Calculations on a top Si atom (originally bonded to 3 O and 1 F) carrying 1 acac (the surface has 1 F fewer) on am-SiO₂ with 4.1 F per nm² of surface (1.45 nm² surface cell) with r2SCAN+rVV10 (remark: a state may be metastable; one patch of a glass that a learned potential made) yield a Bader charge q of the silicon atom of 3.36 e, a total ligand charge from Bader analysis of -0.81 e, an outward atomic displacement of Si of -0.06 Å, a shortest bond length between the Si atom and the surface of 1.64 Å and a number of surface atoms still bonded to the Si atom of 3.